Simulation summary

Q: What does r2SCAN give for Pd3GeO8 (space group R-3m)?
A: The formation energy from the elements is -0.75 eV/atom.